Simulation summary

formula	space group	case	theory	remark	result	experiment
Ba2CaGeTe4	P2/m	using the Ba2CaSnTe4 cell parameters	DFT-PBEsol	-	lowest optical phonon at the zone centre (negative if imaginary) -42.61 cm⁻¹; mean electronic relative permittivity 8.983; long-wavelength refractive index (mean over directions) 2.997	-
TeAsCl	P3m1	-	DFT (LDA)	-	lowest optical phonon at the zone centre (negative if imaginary) 111.7 cm⁻¹	-
W2IrCo	I4/mmm	using the W2IrRh cell parameters	SCAN	-	calculated band gap 0.00 eV	-
AlInSi2O7	C2	-	DFT-PBEsol	-	transverse speed of sound in a polycrystal 3.971 km/s; elastic Debye temperature 600.9 K	-
ScZrNi2	P4/mmm	-	DFT-HSE06	-	energy of formation -0.41 eV/atom	-
InGaAl2N4	R3m	-	DFT-PBEsol	-	energy of formation -0.79 eV/atom	-
Mn3Mo	Immm	-	DFT-r2SCAN	doubtful	density of states within about 0.2 eV of the Fermi level 0.638 states/eV per atom; mean Fermi velocity 3.179 10⁵ m/s; spin polarisation near the Fermi level -26.71 %; largest spin moment on one atom 3.376 μB	-
MgHg3SeTe3	R3m	-	MS-B86bl	-	volume 33.6 Å³/atom	-
Ti2Ni	I4/mmm	-	RPA@r²SCAN	-	energy of formation -0.28 eV/atom	Ti2Ni (Fd-3m): formation enthalpy = -83.68 kJ/mol (298 K)
InAl4P5	Imm2	under +2.25% shear between [100] and [001]	GW (G0W0 from r²SCAN)	-	calculated band gap 2.19 eV	-
Ta3Nb3Pt2	Pmm2	-	DFT-PBEsol	-	density of states within about 0.2 eV of the Fermi level 1.183 states/eV per atom; shear modulus (Hill average) 97.06 GPa; Young's modulus (Hill average) 255.7 GPa; Poisson's ratio (Hill average) 0.317; longitudinal speed of sound in a polycrystal 4.937 km/s; transverse speed of sound in a polycrystal 2.554 km/s	-
Ti5Ir	Cmmm	-	WC	-	density of states within about 0.2 eV of the Fermi level 1.379 states/eV per atom	-